Relaxed structures from a DFT study of an O vacancy near the interface of Al2SiO5 on GaN(0001)

They can include metastable forms and reference structures, such as a clean host or a free molecule. Learned potentials proposed many of the starting structures, and made any amorphous part.

A periodic cell (Al30Ga75H4N75O75Si15), relaxed in r2SCAN:
274
Lattice="11.4785 0 0 -0.4415 11.47 0 0.5053 -0.5656 23.5528" pbc="T T T"
N 3.605 0.93 0.043
N 0.488 1.667 0.047
N 10.325 7.848 0.03
N 7.272 8.609 0.041
N 1.051 10.142 0.014
N 2.714 3.965 0.08
N 8.098 5.547 0.065
N 9.409 10.868 0.063
Ga 8.452 0.696 0.491
Ga 5.406 1.479 0.52
Ga 3.676 7.535 0.532
Ga 10.694 2.997 0.639
Ga 7.584 3.729 0.552
Ga 4.533 4.504 0.575
Ga 1.428 5.289 0.617
Ga 9.901 6.01 0.586
Ga 6.73 6.83 0.618
Ga 0.62 8.341 0.631
Ga 5.881 9.829 0.6
Ga 2.86 10.558 0.599
Ga 2.26 2.195 0.689
Ga 8.975 9.074 0.709
Ga -0.299 11.374 0.694
N 8.488 0.678 2.483
N 5.411 1.444 2.5
N 7.612 3.738 2.517
N 4.527 4.494 2.548
N 3.637 7.555 2.53
N 2.307 2.191 2.614
N 10.703 2.976 2.586
N 1.44 5.293 2.57
N 9.845 6.038 2.552
N 6.745 6.806 2.577
N 0.586 8.332 2.57
N 8.973 9.094 2.629
N 5.869 9.868 2.558
N 2.781 10.615 2.561
N -0.323 11.373 2.617
Ga 6.733 0.182 3.178
Ga 3.659 0.924 3.203
Ga 0.542 1.696 3.243
Ga 8.924 2.459 3.168
Ga 5.848 3.227 3.169
Ga 2.765 3.997 3.19
Ga 11.156 4.764 3.206
Ga 8.068 5.523 3.175
Ga 4.967 6.284 3.166
Ga 1.902 7.059 3.223
Ga 10.299 7.812 3.22
Ga 7.184 8.586 3.209
Ga 4.098 9.333 3.184
Ga 1.024 10.112 3.229
Ga 9.372 10.893 3.216
N 6.733 0.181 5.14
N 8.936 2.462 5.129
N 5.846 3.231 5.128
N 8.064 5.523 5.137
N 4.961 6.288 5.128
N 4.083 9.348 5.149
N 3.641 0.93 5.162
N 0.548 1.693 5.192
N 2.754 3.989 5.152
N 11.155 4.758 5.155
N 1.881 7.06 5.173
N 10.285 7.826 5.171
N 7.176 8.59 5.162
N 1 10.118 5.181
N 9.38 10.888 5.167
Ga 11.586 -0.092 5.828
Ga 8.497 0.688 5.793
Ga 5.404 1.454 5.78
Ga 2.32 2.209 5.81
Ga 10.697 2.976 5.785
Ga 7.611 3.736 5.766
Ga 4.521 4.51 5.771
Ga 1.442 5.271 5.792
Ga 9.831 6.036 5.776
Ga 6.723 6.796 5.766
Ga 3.655 7.563 5.794
Ga 0.57 8.339 5.826
Ga 8.943 9.097 5.793
Ga 5.844 9.864 5.788
Ga 2.766 10.617 5.82
N 8.504 0.688 7.745
N 5.387 1.463 7.73
N 10.701 2.978 7.74
N 7.607 3.734 7.723
N 4.507 4.512 7.726
N 1.44 5.276 7.743
N 9.838 6.04 7.722
N 6.71 6.795 7.718
N 3.65 7.56 7.742
N 8.941 9.094 7.75
N 5.833 9.869 7.744
N 11.572 -0.096 7.797
N 2.308 2.205 7.783
N 0.575 8.356 7.783
N 2.751 10.615 7.787
Ga 6.723 0.198 8.344
Ga 8.058 5.535 8.312
Ga 3.644 0.923 8.408
Ga 0.525 1.696 8.396
Ga 8.94 2.474 8.378
Ga 5.826 3.25 8.362
Ga 2.757 4.007 8.393
Ga 11.157 4.761 8.361
Ga 4.95 6.281 8.402
Ga 1.895 7.057 8.395
Ga 10.281 7.825 8.37
Ga 7.163 8.578 8.356
Ga 4.075 9.325 8.42
Ga 9.354 10.868 8.43
Ga 0.993 10.137 8.475
N 8.074 5.552 10.241
N 6.711 0.231 10.271
N 8.945 2.492 10.343
N 5.812 3.268 10.312
N 11.167 4.759 10.316
N 1.898 7.055 10.332
N 10.307 7.817 10.312
N 7.146 8.568 10.294
N 3.635 0.917 10.382
N 0.497 1.693 10.365
N 2.741 4.008 10.365
N 4.94 6.261 10.365
N 4.069 9.297 10.372
N 9.305 10.861 10.413
N 0.973 10.17 10.498
Ga 5.4 1.469 10.937
Ga 2.283 2.207 10.884
Ga 7.595 3.798 10.856
Ga 9.83 6.044 10.862
Ga 6.718 6.784 10.894
Ga 5.844 9.882 10.879
Ga 8.435 0.717 10.977
Ga 10.695 3.01 10.981
Ga 4.499 4.51 11.049
Ga 1.433 5.301 10.97
Ga 0.584 8.321 10.955
Ga 8.905 9.022 11.013
Ga 11.479 -0.061 11.063
Ga 3.643 7.526 11.119
Ga 2.814 10.591 11.103
H 8.993 8.67 12.496
O 6.009 10.318 12.593
O 2.215 2.113 12.747
O 7.558 3.847 12.706
O 9.785 5.693 12.714
O 6.837 6.433 12.689
O 5.438 1.83 12.796
O 0.963 8.165 12.774
O 11.063 0.39 12.92
O 8.329 1.098 12.851
O 11.084 3.172 12.892
O 4.148 4.177 12.924
O 1.182 5.457 12.878
O 3.568 7.083 12.902
O 3.291 10.415 12.87
Al 7.09 2.279 13.417
Al 0.601 1.794 13.515
Al 11.13 4.845 13.5
Al 8.179 5.448 13.511
Al 3.849 2.26 13.602
Al 2.137 6.685 13.791
Al 9.484 0.21 13.922
O 8.12 10.115 14.039
Si 6.433 10.09 14.09
Si 0.531 8.827 14.19
Al 6.337 7.062 14.295
Si 2.839 10.803 14.348
O 1.291 10.232 14.413
Si 4.257 4.782 14.458
O 10.471 8.883 14.461
O 3.439 0.897 14.616
O 8.11 7.057 14.647
O 5.933 8.67 14.656
O 8.739 4.491 14.881
O 5.546 5.612 14.854
Al 8.819 8.657 14.877
O 6.421 -0.243 15.112
O 7.069 2.427 15.088
O 4.044 3.269 15.142
O 2.939 5.545 15.123
O 1.141 7.56 15.107
O 0.761 1.743 15.192
O 11.182 5.252 15.285
O 9.698 0.773 15.515
O 3.504 10.273 15.809
Si 9.741 4.763 16.04
O 8.696 9.307 16.443
Al 0.09 6.752 16.454
Al 5.543 -0.342 16.586
Al 0.993 0.792 16.553
Si 6.611 2.444 16.579
O 5.23 1.539 16.822
Al 3.547 2.429 16.759
O 10.082 3.364 16.851
O 0.708 10.546 16.856
O 1.768 3.519 16.969
Al 2.768 5.067 16.979
O 9.674 6.107 16.979
Al 9.433 1.429 17.052
O 6.579 3.897 17.23
O 2.628 0.967 17.276
O 11.134 8.123 17.442
Al 2.601 10.629 17.359
O 7.681 1.562 17.518
O 1.458 6.191 17.459
Al 11.702 3.222 17.692
O 6.52 10.137 17.701
O 3.987 3.918 17.763
O 3.889 6.693 17.761
O 6.695 6.795 17.777
Si 8.135 9.72 17.843
O 11.281 1.379 17.879
Si 0.344 9.42 17.987
O 1.983 9.07 18.218
O 4.169 10.785 18.152
O 9.273 -0.245 18.328
Al 8.423 6.726 18.266
Al 2.38 7.345 18.497
Al 5.548 4.084 18.614
Si 5.322 6.925 18.588
O 8.42 8.451 18.819
Al 5.432 10.085 19.119
O 11.288 4.063 19.154
O 11.185 10.201 19.207
Al 10.71 0.168 19.27
O 9.124 2.487 19.35
O 8.805 5.277 19.287
Al 7.475 1.63 19.394
O 5.023 8.359 19.379
O 6.175 2.785 19.629
Si 9.721 4.026 19.644
O 5.368 5.587 19.582
O 6.761 -0.024 20.033
O 2.112 7.019 20.129
O 10.684 0.902 20.918
O 1.746 -0.36 21.271
O 7.657 1.898 21.289
O 1.423 2.584 21.288
O 10.084 3.733 21.267
O 2.387 4.742 21.29
O 9.455 7.422 21.252
O 6.452 7.455 21.327
O 3.103 9.241 21.325
O 7.997 9.903 21.323
O 4.608 2.565 21.424
O 11.67 5.964 21.395
O 0.386 8.603 21.427
Si 6.24 2.888 21.503
Al 0.44 4.22 21.537
O 6.703 4.432 21.489
Al 5.723 5.865 21.525
Si 2.547 6.352 21.518
O 4.139 6.753 21.522
Al 4.762 8.533 21.518
Si 6.525 10.567 21.53
Al 9.413 2.078 21.571
Al 0.843 1.001 21.746
Al 7.981 8.184 21.686
Al 3.062 3.202 21.787
Si 10.932 7.319 21.816
Si 1.623 9.619 21.785
H 4.067 0.374 22.575
H 8.56 4.981 22.597
H 9.906 10.233 22.596
N 7.162 -0.384 23.31
N 9.464 1.912 23.447
N 6.337 2.668 23.41
N 2.348 6.516 23.351
N 11.704 4.16 23.49
N 5.508 5.705 23.529
N 4.67 8.736 23.512

A periodic cell (Al30Ga75H4N75O75Si15, charge +2), relaxed in r2SCAN:
274
Lattice="11.4785 0 0 -0.4415 11.47 0 0.5053 -0.5656 23.5528" pbc="T T T"
N 0.499 1.637 0.009
N 2.733 3.925 0.021
N 8.108 5.524 0.035
N 10.32 7.845 0.034
N 7.272 8.561 0.024
N 9.427 10.847 0.077
Ga 5.41 1.42 0.489
Ga 7.612 3.703 0.467
Ga 4.528 4.478 0.531
Ga 3.688 7.507 0.507
Ga 8.52 0.684 0.567
Ga 10.702 2.977 0.602
Ga 1.447 5.273 0.623
Ga 9.911 6.001 0.594
Ga 6.746 6.794 0.618
Ga 0.615 8.33 0.639
Ga 5.899 9.774 0.605
Ga 2.869 10.522 0.579
Ga 2.266 2.16 0.659
Ga 8.969 9.057 0.715
Ga -0.28 11.351 0.689
N 5.425 1.437 2.445
N 7.611 3.716 2.436
N 8.509 0.672 2.506
N 10.709 2.963 2.547
N 4.549 4.468 2.484
N 9.854 6.027 2.544
N 3.656 7.541 2.491
N 5.878 9.851 2.543
N 2.8 10.597 2.529
N 2.321 2.176 2.576
N 1.466 5.277 2.556
N 6.751 6.79 2.559
N 0.596 8.322 2.565
N 8.975 9.084 2.627
N -0.306 11.362 2.604
Ga 5.865 3.212 3.148
Ga 6.742 0.168 3.167
Ga 3.669 0.911 3.181
Ga 0.552 1.689 3.226
Ga 8.935 2.464 3.162
Ga 2.784 3.977 3.175
Ga 11.17 4.752 3.19
Ga 8.074 5.504 3.156
Ga 4.978 6.267 3.153
Ga 1.919 7.051 3.213
Ga 10.306 7.803 3.222
Ga 7.192 8.57 3.214
Ga 4.111 9.317 3.183
Ga 1.04 10.103 3.225
Ga 9.395 10.877 3.227
N 6.739 0.181 5.119
N 3.656 0.932 5.133
N 8.944 2.473 5.111
N 5.858 3.232 5.098
N 2.774 3.99 5.127
N 11.17 4.76 5.133
N 8.07 5.52 5.112
N 4.971 6.285 5.107
N 4.097 9.344 5.136
N 0.562 1.701 5.168
N 1.899 7.062 5.156
N 10.295 7.827 5.163
N 7.183 8.588 5.154
N 1.017 10.122 5.167
N 9.392 10.892 5.163
Ga 0.124 -0.084 5.816
Ga 8.503 0.695 5.779
Ga 5.415 1.457 5.769
Ga 2.334 2.213 5.795
Ga 10.711 2.983 5.773
Ga 7.619 3.742 5.761
Ga 4.535 4.511 5.766
Ga 1.458 5.273 5.779
Ga 9.84 6.035 5.763
Ga 6.732 6.796 5.762
Ga 3.669 7.563 5.795
Ga 0.583 8.342 5.814
Ga 8.951 9.099 5.79
Ga 5.855 9.864 5.788
Ga 2.783 10.619 5.81
N 8.505 0.709 7.728
N 5.399 1.477 7.715
N 10.713 2.997 7.723
N 7.613 3.753 7.714
N 4.52 4.529 7.72
N 1.454 5.291 7.73
N 9.842 6.051 7.709
N 6.722 6.814 7.714
N 3.666 7.575 7.743
N 8.945 9.111 7.737
N 5.846 9.88 7.741
N 11.588 -0.073 7.776
N 2.323 2.226 7.763
N 0.585 8.371 7.766
N 2.771 10.632 7.771
Ga 6.727 0.208 8.344
Ga 11.169 4.78 8.349
Ga 8.063 5.554 8.311
Ga 10.286 7.842 8.348
Ga 3.655 0.943 8.395
Ga 0.541 1.721 8.38
Ga 8.952 2.494 8.357
Ga 5.834 3.262 8.357
Ga 2.768 4.025 8.389
Ga 4.969 6.297 8.408
Ga 1.905 7.075 8.385
Ga 7.176 8.596 8.37
Ga 4.09 9.346 8.425
Ga 1.009 10.157 8.448
Ga 9.365 10.892 8.397
N 8.073 5.578 10.247
N 6.71 0.245 10.278
N 8.959 2.526 10.324
N 5.817 3.286 10.309
N 11.179 4.795 10.309
N 1.903 7.09 10.325
N 10.303 7.847 10.286
N 7.168 8.599 10.318
N 3.644 0.952 10.364
N 0.516 1.737 10.35
N 2.751 4.041 10.372
N 4.962 6.289 10.379
N 4.084 9.336 10.386
N 9.32 10.909 10.364
N 0.992 10.207 10.459
Ga 7.601 3.814 10.834
Ga 9.836 6.078 10.838
Ga 8.445 0.75 10.926
Ga 5.402 1.49 10.937
Ga 2.299 2.236 10.884
Ga 6.735 6.819 10.927
Ga 0.575 8.365 10.917
Ga 5.86 9.906 10.921
Ga 11.498 -0.029 11.006
Ga 10.708 3.046 10.966
Ga 4.511 4.536 11.048
Ga 1.442 5.34 10.966
Ga 8.936 9.076 11.005
Ga 3.65 7.561 11.099
Ga 2.82 10.634 11.091
H 9.147 8.906 12.508
O 7.554 3.854 12.693
O 9.781 5.73 12.697
O 6.907 6.516 12.745
O 0.869 8.279 12.736
O 6.037 10.281 12.656
O 8.308 1.093 12.812
O 5.442 1.846 12.81
O 2.24 2.117 12.759
O 11.082 0.411 12.858
O 11.101 3.228 12.895
O 1.193 5.525 12.895
O 3.583 7.157 12.887
O 3.316 10.624 12.872
O 4.176 4.21 12.951
Al 7.095 2.286 13.415
Al 0.596 1.823 13.491
Al 11.131 4.913 13.487
Al 8.182 5.437 13.459
Al 3.867 2.315 13.606
Al 9.495 0.172 13.792
Al 2.216 6.694 13.803
O 8.133 10.111 14.136
Si 0.547 8.926 14.166
Si 6.443 10.079 14.163
Al 6.43 7.112 14.386
O 1.301 10.342 14.385
Si 2.845 10.914 14.362
Si 4.321 4.814 14.486
O 10.526 8.948 14.641
O 3.473 1.006 14.74
O 8.17 7.184 14.777
O 5.907 8.685 14.766
O 8.717 4.532 14.862
O 5.607 5.645 14.881
O 7.068 2.483 15.106
O 2.977 5.55 15.136
O 1.281 7.674 15.052
Al 8.871 8.766 15.118
O 6.439 -0.259 15.21
O 0.767 1.788 15.174
O 4.132 3.303 15.181
O 9.757 0.841 15.325
O 11.089 5.467 15.279
O 3.473 10.313 15.818
Si 9.653 4.953 16.035
Al 0.267 6.847 16.312
Al 0.953 0.829 16.531
Al 5.491 -0.387 16.64
Si 6.64 2.424 16.606
Al 9.531 1.792 16.654
Al 3.59 2.323 16.683
O 8.673 9.58 16.654
O 10.105 3.511 16.779
O 0.648 10.569 16.822
O 5.304 1.469 16.908
O 1.699 3.558 16.957
Al 2.781 5.011 17.014
O 9.408 6.111 17.083
O 2.575 0.963 17.292
O 11.06 8.092 17.299
Al 2.503 10.616 17.342
O 7.903 1.636 17.419
O 6.541 3.78 17.433
O 1.445 6.185 17.428
Al 11.668 3.323 17.718
O 11.123 1.418 17.793
O 3.939 3.734 17.832
O 3.819 6.517 17.77
O 6.601 6.755 17.81
Si 0.239 9.391 17.885
O 6.409 10.23 17.957
Si 8.027 9.77 18.077
O 1.877 9.03 18.162
O 4.043 10.728 18.192
Al 8.296 6.691 18.357
Al 2.344 7.321 18.49
Si 5.232 6.752 18.602
O 8.954 -0.202 18.824
Al 5.444 3.821 18.784
O 8.268 8.417 18.928
O 10.996 10.157 19.069
Al 10.645 0.185 19.222
Al 7.82 1.412 19.234
O 11.214 4.114 19.186
Al 5.171 9.88 19.18
O 8.726 5.312 19.446
O 4.828 8.174 19.385
O 9.102 2.554 19.625
O 5.322 5.433 19.611
O 6.38 2.415 19.794
Si 9.695 4.116 19.79
O 2.076 7.034 20.122
O 10.793 0.874 20.856
O 5.622 10.327 20.86
O 7.924 0.883 21.058
O 4.505 3.045 21.071
O 1.799 -0.39 21.201
O 1.397 2.572 21.267
O 2.252 4.758 21.277
O 9.427 7.349 21.26
O 6.377 7.476 21.303
O 3.09 9.183 21.292
Si 6.09 2.974 21.427
O 10.107 3.74 21.372
O 6.798 4.407 21.393
O 11.675 5.992 21.421
O 0.335 8.627 21.407
O 8.136 9.831 21.389
Al 9.488 1.96 21.467
Al 5.713 5.82 21.502
Si 2.461 6.351 21.518
O 4.089 6.653 21.516
Al 4.683 8.402 21.507
Al 0.417 4.236 21.581
Al 0.9 0.964 21.706
Al 7.96 8.121 21.679
Si 6.981 10.879 21.664
Al 2.961 3.265 21.751
Si 10.905 7.331 21.827
Si 1.615 9.593 21.758
H 4.063 0.281 22.518
H 8.601 4.996 22.569
H 9.907 10.215 22.61
N 6.333 2.561 23.174
N 7.234 -0.433 23.391
N 9.453 1.867 23.363
N 2.344 6.509 23.356
N 4.699 8.72 23.44
N 4.125 0.329 23.538
N 11.724 4.152 23.509
N 5.534 5.658 23.475
N 1.569 9.555 23.536

A periodic cell (Al30Ga75H4N75O75Si15, charge +1, net moment 1 μB), relaxed in r2SCAN:
274
Lattice="11.4785 0 0 -0.4415 11.47 0 0.5053 -0.5656 23.5528" pbc="T T T"
N 3.625 0.856 0.025
N 0.498 1.611 0.024
N 2.736 3.896 0.034
N 10.335 7.81 0.027
N 7.278 8.527 0.047
N 1.063 10.085 -0.002
N 8.11 5.488 0.061
N 9.412 10.816 0.055
Ga 8.49 0.659 0.519
Ga 5.408 1.423 0.539
Ga 7.583 3.674 0.549
Ga 4.558 4.406 0.539
Ga 3.681 7.425 0.541
Ga 10.71 2.948 0.628
Ga 1.45 5.218 0.612
Ga 9.915 5.96 0.584
Ga 6.741 6.75 0.628
Ga 0.633 8.284 0.639
Ga 5.883 9.717 0.641
Ga 2.869 10.487 0.596
Ga 2.274 2.131 0.662
Ga 8.98 9.024 0.712
Ga -0.287 11.321 0.681
N 8.504 0.634 2.489
N 5.423 1.396 2.501
N 7.618 3.692 2.509
N 4.544 4.435 2.519
N 9.857 5.994 2.544
N 3.653 7.492 2.526
N 2.322 2.142 2.588
N 10.715 2.932 2.572
N 1.459 5.239 2.559
N 6.754 6.753 2.577
N 0.6 8.282 2.57
N 8.981 9.047 2.627
N 5.878 9.807 2.573
N 2.798 10.558 2.551
N -0.309 11.325 2.602
Ga 6.745 0.13 3.175
Ga 3.666 0.873 3.193
Ga 0.556 1.652 3.225
Ga 8.937 2.422 3.166
Ga 5.859 3.181 3.173
Ga 2.784 3.945 3.179
Ga 11.171 4.722 3.199
Ga 8.081 5.476 3.177
Ga 4.981 6.222 3.17
Ga 1.916 7.006 3.224
Ga 10.31 7.766 3.222
Ga 7.199 8.528 3.221
Ga 4.105 9.272 3.194
Ga 1.036 10.065 3.224
Ga 9.389 10.845 3.215
N 6.742 0.14 5.13
N 3.649 0.892 5.146
N 8.946 2.435 5.121
N 5.856 3.201 5.127
N 2.772 3.958 5.139
N 11.169 4.731 5.146
N 8.075 5.492 5.137
N 4.977 6.253 5.129
N 0.563 1.662 5.17
N 1.899 7.027 5.171
N 10.296 7.79 5.169
N 7.189 8.549 5.165
N 4.096 9.304 5.152
N 1.014 10.082 5.169
N 9.394 10.851 5.158
Ga 0.125 -0.122 5.81
Ga 8.508 0.655 5.771
Ga 5.412 1.419 5.761
Ga 2.334 2.18 5.793
Ga 10.715 2.948 5.764
Ga 7.622 3.71 5.764
Ga 4.533 4.484 5.777
Ga 1.457 5.239 5.786
Ga 9.841 6.004 5.78
Ga 6.734 6.763 5.78
Ga 3.672 7.523 5.809
Ga 0.581 8.305 5.82
Ga 8.954 9.062 5.793
Ga 5.858 9.822 5.79
Ga 2.779 10.579 5.811
N 8.512 0.669 7.715
N 5.391 1.441 7.703
N 10.721 2.966 7.714
N 7.615 3.723 7.724
N 4.521 4.513 7.734
N 1.455 5.262 7.737
N 9.84 6.019 7.731
N 6.724 6.782 7.736
N 8.947 9.072 7.745
N 5.852 9.836 7.745
N 11.593 -0.111 7.771
N 2.325 2.196 7.762
N 3.672 7.534 7.763
N 0.581 8.335 7.776
N 2.768 10.589 7.772
Ga 6.727 0.175 8.31
Ga 8.962 2.455 8.329
Ga 5.825 3.225 8.334
Ga 11.174 4.745 8.348
Ga 8.059 5.526 8.332
Ga 3.648 0.904 8.382
Ga 0.544 1.684 8.368
Ga 2.771 3.995 8.386
Ga 4.982 6.272 8.449
Ga 1.906 7.045 8.395
Ga 10.285 7.81 8.37
Ga 7.182 8.558 8.392
Ga 4.092 9.309 8.425
Ga 9.371 10.854 8.389
Ga 1.008 10.118 8.454
N 6.704 0.222 10.226
N 3.628 0.91 10.347
N 0.518 1.701 10.331
N 8.972 2.483 10.287
N 5.8 3.249 10.282
N 11.19 4.759 10.306
N 8.063 5.54 10.283
N 1.904 7.067 10.332
N 10.296 7.81 10.314
N 7.176 8.562 10.347
N 9.328 10.873 10.348
N 2.761 4.014 10.363
N 4.993 6.272 10.444
N 4.088 9.301 10.38
N 0.99 10.165 10.467
Ga 7.593 3.74 10.754
Ga 9.843 6.032 10.84
Ga 8.44 0.704 10.879
Ga 5.385 1.448 10.896
Ga 2.297 2.207 10.866
Ga 10.713 3.006 10.948
Ga 0.572 8.329 10.947
Ga 5.86 9.885 10.897
Ga 11.502 -0.06 11.001
Ga 1.458 5.313 10.961
Ga 6.764 6.803 11.033
Ga 8.94 9.058 11.037
Ga 4.514 4.506 11.053
Ga 3.646 7.541 11.132
Ga 2.821 10.595 11.089
H 9.135 8.956 12.547
O 7.519 3.722 12.621
O 6.13 10.412 12.575
O 8.316 1.072 12.738
O 2.227 2.129 12.731
O 9.776 5.601 12.688
O 11.093 0.391 12.841
O 5.39 1.813 12.758
O 0.789 8.224 12.777
O 11.096 3.183 12.869
O 4.19 4.23 12.944
O 1.219 5.494 12.877
O 7.128 6.564 12.889
O 3.502 7.164 12.904
O 3.342 10.517 12.854
Al 8.16 5.197 13.323
Al 7.041 2.16 13.357
Al 0.599 1.797 13.487
Al 11.182 4.862 13.451
Al 3.843 2.321 13.596
Al 9.492 0.211 13.763
Al 2.14 6.72 13.838
Si 6.41 10.085 14.092
Si 0.493 8.928 14.198
O 8.102 10.195 14.195
Si 2.851 10.874 14.328
O 1.305 10.316 14.35
Si 4.317 4.858 14.48
O 5.8 8.671 14.519
Al 6.578 7.145 14.566
O 3.47 0.966 14.651
O 10.481 9.102 14.655
O 5.604 5.691 14.864
O 7.07 2.467 15.013
O 8.513 4.763 14.955
O 6.359 -0.259 15.124
O 4.09 3.324 15.145
O 2.975 5.599 15.149
O 1.134 7.649 15.098
O 9.757 1.063 15.196
O 0.82 1.835 15.16
O 11.09 5.402 15.192
Al 8.901 9.066 15.349
O 8.081 7.558 15.367
O 3.447 10.308 15.804
Si 9.67 4.982 15.976
Al 11.539 6.865 16.427
Al 0.977 0.905 16.538
Si 6.636 2.455 16.516
Al 5.467 -0.337 16.589
Al 9.499 1.824 16.644
Al 3.585 2.441 16.713
O 10.078 3.554 16.723
O 5.278 1.535 16.827
O 8.891 10.11 16.768
O 0.663 10.648 16.814
O 1.711 3.625 16.965
Al 2.757 5.122 17.007
O 9.707 6.186 17.047
O 6.569 3.887 17.206
O 2.6 1.043 17.279
O 7.856 1.646 17.349
Al 2.497 10.672 17.324
O 1.407 6.275 17.435
O 11.022 8.244 17.363
O 11.113 1.486 17.75
Al 11.653 3.38 17.677
O 3.973 3.899 17.761
O 3.822 6.701 17.827
O 6.613 6.806 17.843
O 6.412 10.239 17.823
Si 0.202 9.545 17.939
Si 8.04 9.97 18.1
O 4.043 10.775 18.133
Al 8.36 6.805 18.231
O 1.829 9.141 18.246
Al 2.293 7.413 18.507
Al 5.55 3.98 18.612
Si 5.255 6.866 18.666
O 8.34 8.527 18.766
O 8.824 -0.046 19.002
Al 5.215 10.035 19.139
O 10.954 10.373 19.08
Al 7.734 1.602 19.236
O 11.269 4.188 19.157
Al 10.541 0.377 19.252
O 9.182 2.637 19.33
O 8.773 5.389 19.308
O 6.272 2.607 19.528
O 4.963 8.311 19.498
O 5.332 5.481 19.595
Si 9.711 4.16 19.68
O 2.13 7.035 20.137
O 6.213 -0.385 20.45
O 10.705 0.985 20.921
O 1.756 -0.412 21.232
O 7.711 1.695 21.176
O 2.36 4.678 21.249
O 9.477 7.368 21.246
O 1.439 2.534 21.259
O 4.632 2.561 21.31
O 10.081 3.794 21.291
O 6.439 7.328 21.327
O 3.15 9.214 21.341
O 7.967 9.789 21.337
Si 6.285 2.745 21.392
O 6.759 4.294 21.408
O 0.301 5.971 21.436
O 0.384 8.596 21.395
Al 0.467 4.184 21.538
Al 5.729 5.713 21.517
Si 2.473 6.283 21.513
O 4.107 6.6 21.532
Al 9.425 2.103 21.581
Al 4.71 8.316 21.563
Al 0.862 0.957 21.72
Al 3.079 3.149 21.737
Al 7.969 8.063 21.705
Si 6.576 10.475 21.729
Si 10.955 7.304 21.822
Si 1.646 9.582 21.773
H 4.102 0.297 22.555
H 8.575 4.925 22.594
H 9.91 10.183 22.587
N 6.366 2.565 23.342
N 7.183 -0.464 23.399
N 9.467 1.875 23.443
N 2.351 6.452 23.36
N 11.721 4.11 23.481
N 5.534 5.607 23.506
N 4.675 8.637 23.518
